DFT results

| Formula | Case | Method | Remark | Bader charge of the attacked Ti [e] | Bader charge of the leaving O [e] |
|---|---|---|---|---|---|
| non-crystalline TiO2 | reaction Ti-O + HBr → Ti-Br + H-O of one molecule with one Ti-O bond, at one 2.08 Å bond picked for a low transition state and for a low product, with the attacked Ti bonded to 5 O, and the leaving O to 2 Ti at an angle of 143° to the bond, before the molecule comes | r2SCAN+rVV10 | a learned potential made the glass | 2.32 | -1.04 |